Within PBE0-D3(BJ)//ωB97X-D3(BJ), the gas-phase oxidative addition Ru(CO)4 + HI → RuHI(CO)4 (remark: the same calculation in ωB97M-V missed its lab check on transition metals' reaction enthalpies) is found to have a reaction enthalpy at 298 K of -172.2 kJ/mol.
Within optB88-vdW//PBE0-D3(BJ), the gas-phase reaction cyclo[C(CH3)CH2CH2CH2CH] → cyclo[C(CH3)CH2CH2CHCH] + H (remark: not checked against measurements) is found to have a reaction enthalpy at 298 K of 335.7 kJ/mol.
Within PW6B95-D3(BJ)//ωB97X-D3(BJ), the gas-phase ligand exchange InCl3 + AlH3 → InHCl2 + AlH2Cl (remark: not checked against measurements) is found to have a reaction enthalpy at 298 K of -74.6 kJ/mol.
the gas-phase abstraction Pt(CH3)2(cod) + OH → Pt(cyclo[CH2CH2CHCHCH2CHCHCH])(CH3)2 + H2O (cod: 1,5-cyclooctadiene) was studied in PBE0-D3(BJ)//ωB97X-D3(BJ) (remark: the same calculation in ωB97M-V missed its lab check on transition metals' reaction enthalpies), where its reaction enthalpy at 298 K equals -119.7 kJ/mol.